First-principles data

Crystal  Space group  Functional  Volume [Å³/atom]
Ir4Pt  R-3m  r2SCAN  14.4